Ta2NbVS8 (space group Pmm2)
functional: TM
magnetic moment: 0.15 μ_B/atom

Be3Cd2Te7Zn2 (space group #160)
functional: DFT-HSE06
computed min. direct gap: 2.192 eV

Ga2Se2Zn (space group #12), using the HgGa2Se2 cell parameters
functional: DFT-HSE06
remark: doubtful: it relaxed to a cell whose proportions differ from the given one's by over 8%
computed E_g: 1.20 eV

NZr2 (space group #136)
functional: DFT-HSE06
D(E) averaged from about 0.2 eV below to about 0.2 eV above E_F: 0.357 states/eV per atom

In2Ga3As2Sb3 (space group R3m), +0.5% biaxial strain in the (10-10) plane
functional: DFT-PBEsol
average volume per atom: 28.6 Å3/atom

CoNi3Te4O4 (space group I4mm)
functional: DFT-PBEsol
heat of formation: -0.36 eV/atom

BaCu3Pd2 (space group #191)
functional: DFT (LDA)
D(E) averaged from about 0.2 eV below to about 0.2 eV above E_F: 0.297 states/eV per atom

Be3Se5TeZn3 (space group #156)
functional: DFT-r2SCAN
average volume per atom: 20.9 Å3/atom

ZrSe2 (space group R-3m), -0.75% biaxial strain in the (0001) plane
functional: rev-vdW-DF2
average volume per atom: 25.8 Å3/atom

Br4Cl2CsInZn (space group #5)
functional: DFT (LDA)
remark: doubtful: it includes the strain energy of another functional's geometry
E_mix (ref. CsZnInCl6 and CsZnInBr6, both P312): -0.716 meV per atom

HfMg2N4Zr (space group #10)
functional: DFT-PBEsol
average volume per atom: 11.2 Å3/atom

ordered Al0.5In0.5O (space group #107), +1% [110] uniaxial strain
functional: DD-r2SCANH
computed min. direct gap: 4.368 eV

Ba2CaPbTe4 (space group P2/m)
functional: DFT-PBEsol
heat of formation: -1.38 eV/atom

Mg2HfO4 (space group Fd-3m)
functional: DFT-PBEsol
softest optical mode frequency at q = 0 (negative if unstable): 120.6 cm⁻¹
directionally averaged lattice thermal conductivity κ_L at room temperature: 17.77 W/mK
direction-averaged lattice contribution to the thermal conductivity at room temperature with every element isotopically pure: 18.02 W/mK

ordered Mg0.75Hg0.25Se (space group #215)
functional: LDA (VWN)
electron effective mass m*: 0.12 m_0

SnY (space group #63)
functional: DFT-HSE06
computed E_g: 0.00 eV

B4Rh2Ta (space group #71), +1.5% [001] uniaxial strain
functional: DFT-HSE06
average volume per atom: 9.4 Å3/atom

Mg2In3AlO8 (space group R-3m), on the lattice of Cd2In3AlO8
functional: r2SCAN+rVV10
computed E_g: 2.38 eV

VNO2F6 (space group Cmmm), at 3 GPa
functional: r2SCAN+D3(BJ)
remark: doubtful
average volume per atom: 11.1 Å3/atom

Ga2NAs (space group P3m1), +1% biaxial strain in the (0001) plane
functional: DFT-HSE06
average volume per atom: 17.0 Å3/atom

Mn2CoSn (space group F-43m), +2.4% uniaxial strain along [111]
functional: HSE03
average volume per atom: 15.5 Å3/atom

S4SnTi (space group #164), (0001) in-plane biaxial strain of +1.5%
functional: r2SCAN+D3(BJ)
average volume per atom: 21.5 Å3/atom

Ba6S2Se3Te (space group #12)
functional: DFT-PBEsol
static dielectric constant κ: 15.3

N6Zn (space group #5), -2.4% equibiaxial strain in (001), other strain components zero
functional: DFT-PBEsol
remark: without LO-TO splitting
highest Γ-point phonon frequency: 2227 cm⁻¹